First-principles data

Task: estimate the r2SCAN on HSE06 geometries result for Pt on Ga's site in zinc-blende GaAs in F-43m (charge -2, spin 1/2, about Cs symmetry, nucleus: As with 4 Ga at 2.45 to 2.48 Å, 6.26 Å from the atom with the most spin, mean of 2 alike) (remark: the isotropic part lacks core polarization; in a test radical the isotropic part was over 25% off the all-electron value).
Answer: isotropic part of the ⁷⁵As hyperfine interaction 53.8 MHz and axial hyperfine interaction parameter b for ⁷⁵As (where A∥ = a + 2b) 8.89 MHz